Calculated properties

Task: estimate the r²SCAN result for intermetallic HfNb3Zn in #107.
Answer: theoretical density 9.64 g/cm^3, atomisation energy per atom 5.49 eV atom⁻¹ and density of states at the Fermi energy 0.994 per eV per atom